First-principles data

- BReV in Cmcm, #63: DFT (PBE) D$_{calc}$ 12.43 g/cc, cohesive energy 7.04 eV per atom, total DOS at the Fermi energy 0.67 per eV per atom
- CsCa(NO2)3 in R3: hybrid DFT (HSE06) volume 16.0 Å3/atom
- Cu$_3$I$_2$O$_4$Sr$_2$ in I4/mmm, #139: r2SCAN+rVV10 maximum local magnetic moment 0.67 μB
- Co$_2$HgO$_4$ in Pmma, #51: DFT (PBE) maximum local magnetic moment 0.37 μB, volume magnetization μ$_{0M}$ 0.00 T, magnitude of the spin polarisation P at the Fermi energy 0.0 %, FM stabilisation energy against the most favourable competing order -5 meV per magnetic atom